DFT results

With PET-OMAD-S (machine-learned potential), we obtain for Ag2Ga2GeO6 in C2/m, No. 12 a lowest optical phonon at the zone centre (negative if imaginary) of 64.54 cm⁻¹.

Calculations on ordered Cd0.2Hg0.6Zn0.2S in R3m, No. 160 with PET-OMat-S (machine-learned potential) yield a lowest optical phonon at the zone centre (negative if imaginary) of 21.60 cm⁻¹.

With PBEsol, we obtain for V3CuN in Pm-3m a lowest optical phonon at the zone centre (negative if imaginary) of 176.7 cm⁻¹.

Calculations on AuGaSe2 in P42/m, No. 84 with PBEsol yield a lowest optical phonon at the zone centre (negative if imaginary) of 41.76 cm⁻¹, a mean electronic relative permittivity of 5.855, a mean linear thermal expansion coefficient at 300 K of -3.896 10⁻⁶/K, a thermal expansion coefficient across the c axis at 300 K of -6.526 10⁻⁶/K, a thermal expansion coefficient along the c axis at 300 K of 1.364 10⁻⁶/K and a mean Grüneisen parameter at 300 K of -0.064.

With PET-OMat-S (machine-learned potential), we obtain for NbW2MoSi8 in Cmmm a lowest optical phonon at the zone centre (negative if imaginary) of 130.9 cm⁻¹.

Calculations on Ba2TaO4 in I4/mmm, No. 139 (under 2 GPa pressure) with HSE12 yield a lowest optical phonon at the zone centre (negative if imaginary) of 89.00 cm⁻¹.

With SevenNet-l3i5 (machine-learned potential), we obtain for AgCuIn2S4 in I-42m a lowest optical phonon at the zone centre (negative if imaginary) of 46.65 cm⁻¹.

Calculations on ordered Hf0.5Zr0.25Ti0.25O2 in Cmm2, No. 35 with r2SCAN yield a lowest optical phonon at the zone centre (negative if imaginary) of 76.85 cm⁻¹, a mean electronic relative permittivity of 5.024 and a long-wavelength refractive index (mean over directions) of 2.241.

With optPBE-vdW, we obtain for HfW2S6 in P-31m, No. 162 a lowest optical phonon at the zone centre (negative if imaginary) of -81.64 cm⁻¹.

Calculations on Pt5Au in P4/mmm, No. 123 with r2SCAN yield a lowest optical phonon at the zone centre (negative if imaginary) of 43.75 cm⁻¹.

Calculations on TaNbZn in P4/nmm, No. 129 with PBEsol yield a lowest optical phonon at the zone centre (negative if imaginary) of 48.83 cm⁻¹.

With rVV10, we obtain for 3R-NbSe2 in R3m (-0.5% uniaxial strain along [11-20]) a lowest optical phonon at the zone centre (negative if imaginary) of 123.2 cm⁻¹.

Calculations on Hf2WAl3 in R-3m, No. 166 with PBEsol yield a lowest optical phonon at the zone centre (negative if imaginary) of 97.84 cm⁻¹, a resistivity from phonons at 300 K (in the basal plane) of 58.71 μΩ cm, a resistivity from phonons at 300 K (along c) of 24.46 μΩ cm, an electron-phonon coupling constant λ of 0.465 and an electrons' mean free path at 300 K of 3.944 nm.

With LDA, we obtain for KCd4Sb3 in P4/mmm, No. 123 a lowest optical phonon at the zone centre (negative if imaginary) of -26.90 cm⁻¹.

With PET-OMAD-S (machine-learned potential), we obtain for Pb2STe in I-42d a lowest optical phonon at the zone centre (negative if imaginary) of -32.27 cm⁻¹.

With HSE06, we obtain for CaCo2As2 in P-3m1, No. 164 a lowest optical phonon at the zone centre (negative if imaginary) of 102.5 cm⁻¹.

With HSE06, we obtain for ilmenite-type CaPbO3 a lowest optical phonon at the zone centre (negative if imaginary) of 104.6 cm⁻¹.

With SevenNet-l3i5 (machine-learned potential), we obtain for Sc2Mn3Ir in R-3m, No. 166 a lowest optical phonon at the zone centre (negative if imaginary) of -72.60 cm⁻¹.

With r2SCAN, we obtain for Ba2YAg5S6 in C2/m, No. 12 (+0.5% equibiaxial strain in (010)) a lowest optical phonon at the zone centre (negative if imaginary) of 31.91 cm⁻¹.

Calculations on Mg2ZnO3 in Cmcm, No. 63 with PBEsol yield a lowest optical phonon at the zone centre (negative if imaginary) of 147.0 cm⁻¹, a mean lattice thermal conductivity at 300 K of 16.79 W/(m K) and a mean lattice thermal conductivity at 300 K with a single isotope of each element of 17.09 W/(m K).

Calculations on ZrSi2 in Cmcm (-1% biaxial strain in the (001) plane) with r2SCAN yield a lowest optical phonon at the zone centre (negative if imaginary) of 157.0 cm⁻¹.

Calculations on AgZnCl3 in Cmc21, No. 36 with r2SCAN+D3(BJ) yield a lowest optical phonon at the zone centre (negative if imaginary) of 17.24 cm⁻¹, a mean electronic relative permittivity of 3.297 and a long-wavelength refractive index (mean over directions) of 1.816.

With r2SCAN, we obtain for ordered MgS0.25Te0.75 in Cm, No. 8 (+2% equibiaxial strain in (001)) a lowest optical phonon at the zone centre (negative if imaginary) of 46.58 cm⁻¹, a mean electronic relative permittivity of 4.776 and a long-wavelength refractive index (mean over directions) of 2.185.

With BEEF-vdW, we obtain for AuInO2 in R-3m, No. 166 a lowest optical phonon at the zone centre (negative if imaginary) of 89.75 cm⁻¹.

Calculations on AlB2N3 in P-4m2 (at 1.5 GPa) with PBEsol yield a lowest optical phonon at the zone centre (negative if imaginary) of 188.3 cm⁻¹.

Calculations on Ti4N3 in Cmmm, No. 65 with HSEsol yield a lowest optical phonon at the zone centre (negative if imaginary) of 233.7 cm⁻¹.

Calculations on BaPt in P63/mmc, No. 194 with r2SCAN yield a lowest optical phonon at the zone centre (negative if imaginary) of 53.79 cm⁻¹.

Calculations on ordered Sn0.375Si0.125Ge0.5 in Cm, No. 8 (uniaxial strain ∥ [001]: +3%) with r2SCAN yield a lowest optical phonon at the zone centre (negative if imaginary) of 42.73 cm⁻¹.

With PBEsol, we obtain for NaYRuH6 in F-43m, No. 216 (-1.6% equibiaxial strain in (111)) a lowest optical phonon at the zone centre (negative if imaginary) of 173.5 cm⁻¹, a mean electronic relative permittivity of 5.591, a long-wavelength refractive index (mean over directions) of 2.365 and a birefringence (extraordinary less ordinary index) of -0.006.

Calculations on GaAl2Sb3 in I-4m2, No. 119 (under 1 GPa pressure) with r2SCAN yield a lowest optical phonon at the zone centre (negative if imaginary) of 62.08 cm⁻¹, a mean lattice thermal conductivity at 300 K of 41.84 W/(m K), a lattice thermal conductivity across the c axis at 300 K of 44.07 W/(m K) and a mean lattice thermal conductivity at 300 K with a single isotope of each element of 42.79 W/(m K).

With HSE06+D3, we obtain for S in P3221, No. 154 (under +2.4% shear between [1-100] and [11-20]) a lowest optical phonon at the zone centre (negative if imaginary) of 18.33 cm⁻¹.

Calculations on NaZnCl3 in R-3, No. 148 (lattice fixed to that of NaMnCl3) with HSE06 yield a lowest optical phonon at the zone centre (negative if imaginary) of 57.53 cm⁻¹.